Simulation summary

formula; case; theory; remark; result
(101) surface of α-cristobalite SiO2 with 4.9 Q³ silanols/nm²; band of the O-H stretch of hydrogen-bonded OH bonded to Si (2 modes per cell) at the reacting site before the step Hf-O-H* + HfCl4 → Hf-O-HfCl3* + HCl (earlier: HfCl4 binds at O-H and loses Cl as HCl, then H2O replaces the grafted group's Cl with OH, releasing HCl (three times)), 1.6 nm² per periodic cell; PBEsol; not checked against measurements; infrared intensity per cell for polarization perpendicular to the surface 540 km/mol
gaseous FeS2; name: iron disulfide; ωB97M-V//ωB97X-D3(BJ); "a ground state's spin is unsure; spin-contaminated"; "S(3p) character of the hole left by vertical ionisation 96 %; root-mean-square radius of the orbital emptied on vertical ionisation 2.1 Å"
zinc blende gallium arsenide; C replacing As adjacent to As on the Ga site (C_As–As_Ga), charge -1, C3v symmetry, local vibrational mode: the highest of 2, 2-fold degenerate; r2SCAN; the cell may be too small; "fractional contribution of the defect's carbon atom to the kinetic energy of the mode 0.93; fraction of the mode's kinetic energy on a Ga atom 2.06 Å from the defect's C atom (largest fraction among 3 such atoms) 0.02; 2nd largest fractional contribution to the mode kinetic energy among the 3 Ga neighbours 2.06 Å away from the C of the defect 0.02; mode KE fraction on one Ga at 2.06 Å from defect C (3rd highest of 3 values) 0.02"
reaction InH3(OH2)(g) + e⁻ → InH2(OH2)⁺(g) + H(g) + 2e⁻; -; ωB97M-V//ωB97X-D3(BJ); not checked against measurements; thermodynamic energy threshold E_thr at 0 K 8.89 eV